| Compound | Case | Theory | Mean in-plane stress (positive if tensile) [GPa] |
|---|---|---|---|
| tetragonal P42/nmc Hf0.5Zr0.5O2 with Er substituting 6.25% of the cation sites and charge-compensating vacancies on 1.56% of the O sites | epitaxially strained to the (111) plane of the polar phase at 0% biaxial strain, in its own lowest-energy orientation, single Hf15Zr15Er2O63 SQS | r2SCAN+rVV10 | 0.2 |